First-principles data

Compound; Symmetry; Method; Atomic volume [Å^3/atom]
TmTa3C4; Cmmm; DFT (r2SCAN); 12